DFT (PBEsol) run on Cu2NiPt (C2/m) finished: mean atomic volume = 12.1 Å³/atom
DFT (PBE) run on V4Li3NaO12 (C2) finished: mean atomic volume = 13.8 Å³/atom
SevenNet-l3i5 (machine-learned potential) run on GaAlAg2O4 (P2/m) finished: mean atomic volume = 12.0 Å³/atom
SevenNet-0 (machine-learned potential) run on AlGaSc2N4 (P3m1) finished: mean atomic volume = 12.9 Å³/atom